Simulation summary

HSE06 hybrid DFT predicts that Ca6SeTe3S2 (space group C2) has a computed band gap of 2.42 eV.

HSE12s gives NiAs-type IrSn a density of states within about 0.4 eV of the Fermi level of 0.315 states/eV per atom.